| compound | space group | theory | result |
|---|---|---|---|
| Sc₃PdGa₂AlGe₂ | Amm2, #38 | r²SCAN | per-atom electron population of the occupied Sc(3d) states 1.9; EF-referenced center of mass of the occupied Sc 3d partial DOS -2.33 eV; per-atom electron population of the occupied Pd(4d) states 9.2; EF-referenced center of mass of the occupied Pd 4d partial DOS -4.42 eV; per-atom electron population of the occupied Ga(4s) states 1.1; EF-referenced center of mass of the occupied Ga 4s partial DOS -7.43 eV |
| Cu11Al9 | C2/m | r²SCAN | per-atom electron population of the occupied Cu(3d) states 9.7; EF-referenced center of mass of the occupied Cu 3d partial DOS -3.97 eV; per-atom electron population of the occupied Al(3p) states 2.5; EF-referenced center of mass of the occupied Al 3p partial DOS -3.95 eV |
| Cs8ZrMo6O24 | C2/m | r²SCAN | per-atom electron population of the occupied O(2p) states 4.8; occupied O 2p band center relative to the valence band maximum -1.56 eV |
| TlRh(CO₃)₂ | R3̄, #148 | r²SCAN | per-atom electron population of the occupied Tl(6s) states 1.9; occupied Tl 6s band center relative to the valence band maximum -3.37 eV; per-atom electron population of the occupied Tl(6p) states 0.5; occupied Tl 6p band center relative to the valence band maximum -4.57 eV; per-atom electron population of the occupied Rh(4d) states 7.3; occupied Rh 4d band center relative to the valence band maximum -1.94 eV |
| Mg₂RhIn₂ | I4₁/amd, #141 | r²SCAN | per-atom electron population of the occupied Rh(4d) states 8.8; EF-referenced center of mass of the occupied Rh 4d partial DOS -2.25 eV; per-atom electron population of the occupied In(5s) states 1.3; EF-referenced center of mass of the occupied In 5s partial DOS -5.81 eV; per-atom electron population of the occupied In(5p) states 2.5; EF-referenced center of mass of the occupied In 5p partial DOS -2.99 eV |
| CsEuFeO₃ | Cmcm, #63 | r2SCAN+U | per-atom electron population of the occupied Fe(3d) states 5.9; EF-referenced center of mass of the occupied Fe 3d partial DOS -6.44 eV; per-atom electron population of the occupied O(2p) states 5.0; EF-referenced center of mass of the occupied O 2p partial DOS -4.22 eV |
| MgPdCu₂ | P4/mmm, #123 | r²SCAN | per-atom electron population of the occupied Pd(4d) states 9.6; EF-referenced center of mass of the occupied Pd 4d partial DOS -3.44 eV; per-atom electron population of the occupied Cu(3d) states 9.8; EF-referenced center of mass of the occupied Cu 3d partial DOS -2.98 eV |
| Ti₃GaC | Pmmn, #59 | r²SCAN | per-atom electron population of the occupied C(2p) states 3.4; EF-referenced center of mass of the occupied C 2p partial DOS -3.46 eV |
| Zr₈Sn₂Sb | C2/m, #12 | r²SCAN | per-atom electron population of the occupied Zr(4d) states 3.1; EF-referenced center of mass of the occupied Zr 4d partial DOS -1.50 eV; per-atom electron population of the occupied Sn(5s) states 1.3; EF-referenced center of mass of the occupied Sn 5s partial DOS -8.03 eV; per-atom electron population of the occupied Sn(5p) states 3.0; EF-referenced center of mass of the occupied Sn 5p partial DOS -2.80 eV |
| K₂NaLaF₆ | P2₁/c, #14 | r²SCAN | per-atom electron population of the occupied K(3p) states 6.0; occupied K 3p band center relative to the valence band maximum -9.53 eV; per-atom electron population of the occupied La(5d) states 1.0; occupied La 5d band center relative to the valence band maximum -1.27 eV; per-atom electron population of the occupied La(4f) states 0.2; occupied La 4f band center relative to the valence band maximum -0.50 eV |
| La₂RhPd₃Sn₂ | P3m1, #156 | r²SCAN | per-atom electron population of the occupied Pd(4d) states 9.3; EF-referenced center of mass of the occupied Pd 4d partial DOS -3.24 eV; per-atom electron population of the occupied Sn(5s) states 1.3; EF-referenced center of mass of the occupied Sn 5s partial DOS -7.93 eV; per-atom electron population of the occupied Sn(5p) states 2.7; EF-referenced center of mass of the occupied Sn 5p partial DOS -2.90 eV |
| V₂W₂Cr | C2/m, #12 | r²SCAN | per-atom electron population of the occupied V(3d) states 3.9; EF-referenced center of mass of the occupied V 3d partial DOS -1.65 eV; per-atom electron population of the occupied W(5d) states 5.0; EF-referenced center of mass of the occupied W 5d partial DOS -2.51 eV; per-atom electron population of the occupied Cr(3d) states 5.2; EF-referenced center of mass of the occupied Cr 3d partial DOS -1.72 eV |
| CsPoF6 | R-3m | r²SCAN | per-atom electron population of the occupied Cs(5p) states 6.0; occupied Cs 5p band center relative to the valence band maximum -5.19 eV; per-atom electron population of the occupied Po(6p) states 1.2; occupied Po 6p band center relative to the valence band maximum -5.25 eV; per-atom electron population of the occupied F(2p) states 5.6; occupied F 2p band center relative to the valence band maximum -3.02 eV |
| ScPtAuIn | F4̄3m, #216 | r²SCAN | per-atom electron population of the occupied In(5s) states 1.2; EF-referenced center of mass of the occupied In 5s partial DOS -6.51 eV; per-atom electron population of the occupied In(5p) states 2.5; EF-referenced center of mass of the occupied In 5p partial DOS -3.72 eV |
| Pr2BC | C2/m | r2SCAN+rVV10 | per-atom electron population of the occupied Pr(5d) states 2.0; EF-referenced center of mass of the occupied Pr 5d partial DOS -1.96 eV; per-atom electron population of the occupied B(2p) states 2.3; per-atom electron population of the occupied C(2p) states 3.2; EF-referenced center of mass of the occupied C 2p partial DOS -3.14 eV |
| TiSnO₄ | Cm, #8 | r²SCAN | per-atom electron population of the occupied O(2p) states 5.0; occupied O 2p band center relative to the valence band maximum -2.62 eV |
| Sc₄CON₂ | I4/mmm, #139 | r²SCAN | per-atom electron population of the occupied N(2p) states 4.3; EF-referenced center of mass of the occupied N 2p partial DOS -2.85 eV |
| rhombohedral chromium(III) bromide | - | r2SCAN+U+rVV10 | per-atom electron population of the occupied Cr(3d) states 4.6; occupied Cr 3d band center relative to the valence band maximum -2.20 eV; per-atom electron population of the occupied Br(4p) states 5.3; occupied Br 4p band center relative to the valence band maximum -2.00 eV |
| NiRh₄Ir₅ | P4/mmm, #123 | r²SCAN | per-atom electron population of the occupied Ni(3d) states 8.7; EF-referenced center of mass of the occupied Ni 3d partial DOS -2.12 eV; per-atom electron population of the occupied Rh(4d) states 8.1; EF-referenced center of mass of the occupied Rh 4d partial DOS -3.43 eV; per-atom electron population of the occupied Ir(5d) states 7.8; EF-referenced center of mass of the occupied Ir 5d partial DOS -3.67 eV |
| CsTc(PO₄)₂ | R3̄, #148 | r²SCAN | per-atom electron population of the occupied Cs(5p) states 6.0; EF-referenced center of mass of the occupied Cs 5p partial DOS -6.21 eV; per-atom electron population of the occupied Tc(4d) states 4.5; EF-referenced center of mass of the occupied Tc 4d partial DOS -4.36 eV; per-atom electron population of the occupied P(3p) states 1.1; EF-referenced center of mass of the occupied P 3p partial DOS -5.89 eV |
| Tl3CmS3 | P21/m | r2SCAN+rVV10 | per-atom electron population of the occupied Tl(6s) states 1.8; occupied Tl 6s band center relative to the valence band maximum -4.41 eV; per-atom electron population of the occupied Tl(6p) states 1.0; number of electrons in occupied 6d states per curium atom 1.9; number of electrons in occupied 5f states per curium atom 7.1; occupied Cm 5f band center relative to the VBM -2.34 eV |
| HfZnIn | P6̄m2, #187 | r²SCAN | per-atom electron population of the occupied Hf(5d) states 3.4; EF-referenced center of mass of the occupied Hf 5d partial DOS -2.14 eV; per-atom electron population of the occupied Zn(3d) states 9.9; EF-referenced center of mass of the occupied Zn 3d partial DOS -7.75 eV; per-atom electron population of the occupied In(5s) states 1.1; EF-referenced center of mass of the occupied In 5s partial DOS -6.92 eV |
| Sr₂NiSbO₆ | I4/m, #87 | r2SCAN+U | per-atom electron population of the occupied Ni(3d) states 8.0; occupied Ni 3d band center relative to the valence band maximum -3.52 eV; per-atom electron population of the occupied Sb(5s) states 0.6; occupied Sb 5s band center relative to the valence band maximum -8.20 eV; per-atom electron population of the occupied Sb(5p) states 1.0; occupied Sb 5p band center relative to the valence band maximum -4.75 eV |
| Sr₂LaTaO₆ | C2/m, #12 | r²SCAN | per-atom electron population of the occupied O(2p) states 5.0; occupied O 2p band center relative to the valence band maximum -1.60 eV |
| PuCdSb₂ | P4/nmm, #129 | r2SCAN+rVV10 | per-atom electron population of the occupied Pu(6d) states 2.6; per-atom electron population of the occupied Pu(5f) states 5.6; EF-referenced center of mass of the occupied Pu 5f partial DOS -0.79 eV; per-atom electron population of the occupied Cd(4d) states 10; EF-referenced center of mass of the occupied Cd 4d partial DOS -9.92 eV; per-atom electron population of the occupied Sb(5s) states 1.5 |
| SnNb3(PO4)6 | R3 | r²SCAN | per-atom electron population of the occupied P(3p) states 1.0; occupied P 3p band center relative to the valence band maximum -8.60 eV; per-atom electron population of the occupied O(2p) states 4.8; occupied O 2p band center relative to the valence band maximum -6.21 eV |
| KNaNpSe₃ | P2₁/m, #11 | r2SCAN+rVV10 | per-atom electron population of the occupied K(3p) states 6.0; occupied K 3p band center relative to the valence band maximum -13.18 eV; per-atom electron population of the occupied Np(6d) states 2.3; per-atom electron population of the occupied Np(5f) states 3.9; occupied Np 5f band center relative to the valence band maximum -0.88 eV; per-atom electron population of the occupied Se(4p) states 4.7 |
| PbRe₂O₆ | R3̄m, #166 | r²SCAN | per-atom electron population of the occupied Pb(6s) states 1.9; EF-referenced center of mass of the occupied Pb 6s partial DOS -7.97 eV; per-atom electron population of the occupied Pb(6p) states 0.9; EF-referenced center of mass of the occupied Pb 6p partial DOS -5.14 eV; per-atom electron population of the occupied Re(5d) states 4.4; EF-referenced center of mass of the occupied Re 5d partial DOS -5.00 eV |
| V₂CoPd | P4/mmm, #123 | r²SCAN | per-atom electron population of the occupied V(3d) states 3.9; EF-referenced center of mass of the occupied V 3d partial DOS -1.77 eV; per-atom electron population of the occupied Co(3d) states 7.7; EF-referenced center of mass of the occupied Co 3d partial DOS -2.52 eV; per-atom electron population of the occupied Pd(4d) states 9.2; EF-referenced center of mass of the occupied Pd 4d partial DOS -3.80 eV |
| RbZn(SO4)Cl | P21/c | r²SCAN | per-atom electron population of the occupied Cl(3p) states 5.7; occupied Cl 3p band center relative to the valence band maximum -0.76 eV; per-atom electron population of the occupied O(2p) states 5.0; occupied O 2p band center relative to the valence band maximum -2.76 eV |
| Zr₄AuGaC₂ | P6̄m2, #187 | r²SCAN | per-atom electron population of the occupied Zr(4d) states 2.9; EF-referenced center of mass of the occupied Zr 4d partial DOS -2.55 eV; per-atom electron population of the occupied Au(5d) states 9.6; EF-referenced center of mass of the occupied Au 5d partial DOS -4.84 eV; per-atom electron population of the occupied Ga(4s) states 1.3; EF-referenced center of mass of the occupied Ga 4s partial DOS -5.69 eV |
| Ti₃CoAu | Cmcm, #63 | r²SCAN | per-atom electron population of the occupied Ti(3d) states 2.9; EF-referenced center of mass of the occupied Ti 3d partial DOS -1.77 eV; per-atom electron population of the occupied Co(3d) states 7.8; EF-referenced center of mass of the occupied Co 3d partial DOS -2.78 eV; per-atom electron population of the occupied Au(5d) states 9.5; EF-referenced center of mass of the occupied Au 5d partial DOS -5.32 eV |